Calculated properties

When hexagonal Ge₃Pb₂C₃ in No. 187 is calculated with r2SCAN+rVV10, the theoretical band gap is 0.00 eV. When orthorhombic CuRb₂BrCl₂I in No. 38 is calculated with M08-SO (remark: not the ground state), the largest spin moment on one atom is 0.633 μB. When monoclinic SnCaCl₄ in No. 12 is calculated with WC, the theoretical smallest direct gap is 2.968 eV. We ran DFT (r2SCAN) on cubic AlPdLi₂ in No. 216 and found that its density of states within about 0.2 eV of the Fermi level is 0.350 states/eV per atom, its mean Fermi velocity is 9.023 10⁵ m/s, its shear modulus (Hill average) is 32.98 GPa, its Young's modulus (Hill average) is 85.77 GPa, its elastic constant C11 is 93.92 GPa and its elastic constant C12 is 60.50 GPa.